Crystal	Theory	Remark	Migration barrier of the pair of substitutional Zn and a vacancy on Cu sites [eV]
volume diffusion of Zn in fcc Cu	PBEsol	the same calculation in r2SCAN missed its lab check	0.82